Computed values

Ir3CuAl3 (space group R3m) (-2.4% biaxial strain in the (10-10) plane) was studied in MACE-MPA-0 (machine-learned potential), where its mean atomic volume equals 14.0 Å^3/atom.